Computed values

When monoclinic NaLi$_{2}$Ca$_{6}$N$_{3}$Te$_{3}$ [C2/m] is calculated with HSE06, the ΔH$_{f}$ is -1.12 eV atom⁻¹.

We ran PET-OMat-S (machine-learned potential) on trigonal Ni$_{2}$H(10$\bar{1}$0) surface [P$\bar{3}$m1] (10.9 Å film) and found that its specific surface energy is 2.12 J/m².

We ran vdW-DF-cx on the (100) surface of Ti3Zr2C2N3 [C2/m] (13.5 Å film) and found that its vacuum work function is 3.51 eV.

When a Co dopant on a Mo site (Co$_{Mo}$) in tetragonal La$_{2}$MoO$_{6}$ [I4$_{1}$/acd] (1 in 4) is calculated with PBEsol, the energy of substitution is 7.59 eV.

We ran PET-OMat-S (machine-learned potential) on monoclinic Ru$_{2}$CoNiGe$_{4}$(010) surface [Cm] (5.6 Å film) and found that its specific surface energy is 1.44 J/m².

We ran PET-OMAD-S (machine-learned potential) on a P dopant on a N site (P$_{N}$) in orthorhombic LaCN$_{2}$F [Cmcm] (1 in 20) and found that its energy of substitution is 1.53 eV.

When orthorhombic VWMo$_{2}$Si$_{8}$(010) surface [Cmm2] (11.7 Å film) is calculated with PBEsol, the density of states N(E) averaged over approximately E$_{F}$ ± 0.2 eV is 0.539 states/eV per atom.

When cubic IrGe$_{2}$(110) surface [Fm$\bar{3}$m] (12.5 Å film) is calculated with PBEsol, the specific surface energy is 1.21 J/m².

We ran vdW-DF-cx on a neutral Rh antisite on the Zn site (Rh$_{Zn}$) in monoclinic CaRhZn [C2/m] (36-atom cell, from the pure elements) (remark: doubtful: it includes the strain energy of another functional's geometry) and found that its E$_{form}$ is 0.05 eV.

When Zn substituting for Cu in Ag2CuPTe4 [I-4] (1 in 4) is calculated with TM, the theoretical E$_{gap}$ (HOMO-LUMO) is 0.000 eV.

When tetragonal Ta$_{5}$W$_{4}$Cu [P4/mmm] is calculated with LDA, the density of states N(E) averaged over approximately E$_{F}$ ± 0.2 eV is 0.810 states/eV per atom.

When a Sb dopant on an As site (Sb$_{As}$) in trigonal BaZrAs$_{2}$O$_{8}$ [P$\bar{3}$] (1 in 6) is calculated with PBEsol, the energy of substitution is 1.14 eV.

When a Co dopant on an Ag site (Co$_{Ag}$) in rhombohedral AgNCO [R$\bar{3}$] (1 in 6) is calculated with HSE06, the energy of substitution is -0.45 eV.

We ran PBEsol on an In dopant on a Sc site (In$_{Sc}$) (next to 4 As and 2 S) in orthorhombic Sc$_{4}$As$_{3}$S [Cmmm] (1 in 16) and found that its energy of substitution is 3.81 eV.

When a Ca dopant on a La site (Ca$_{La}$) in orthorhombic LaCuO$_{3}$ [Ama2] (1 in 8) is calculated with WC, the total magnetic moment per cell is 1 Bohr magnetons and the highest spin magnetic moment among all atomic sites is 0.364 Bohr magnetons.

When monoclinic In$_{2}$MnHf$_{2}$S$_{6}$ [C2/m] is calculated with r2SCAN, the V/N is 24.0 Å^3/atom.

We ran PBEsol on a neutral Co antisite on the Ag site (Co$_{Ag}$) in cubic NbCo$_{4}$Ag [F$\bar{4}$3m] (24-atom cell, from the pure elements) and found that its E$_{form}$ is -0.26 eV.

When the neutral H interstitial (H$_{i}$) in tetragonal Fr$_{2}$KNiF$_{6}$ [I4/mmm] (30-atom cell, from the pure elements) is calculated with r2SCAN (remark: doubtful: it includes the strain energy of another functional's geometry), the E$_{form}$ is 2.90 eV.

We ran LDA on an As dopant on a Ti site (As$_{Ti}$) in tetragonal Ti$_{2}$Ag [I4/mmm] (1 in 18) and found that its density of states N(E) averaged over approximately E$_{F}$ ± 0.4 eV is 0.882 states/eV per atom.

We ran mBEEF on Se substituting for O (site 2 of 3) in Sr2SnO4 [P42/ncm] (1 in 16) (remark: doubtful: it includes the strain energy of another functional's geometry) and found that its energy of substitution is 5.08 eV.

When monoclinic Sn$_{2}$SiSe$_{2}$S$_{2}$ [Cm] is calculated with PET-OMAD-S (machine-learned potential), the Debye temperature from elastic wave velocities is 201.0 K.

When orthorhombic Ti$_{3}$Ge [Cmcm] is calculated with HSE06, the density of states N(E) averaged over approximately E$_{F}$ ± 0.4 eV is 0.526 states/eV per atom.

When orthorhombic SnGe$_{6}$Si [Amm2] is calculated with r2SCAN, the lattice parameter a is 4.077 angstrom, the b-axis lattice constant is 8.146 angstrom and the cell parameter along the c axis is 11.53 angstrom.

When trigonal B$_{6}$P$_{2}$AsSb$_{3}$ [P3m1] is calculated with r2SCAN, the lattice parameter a is 3.502 angstrom and the cell parameter along the c axis is 17.17 angstrom.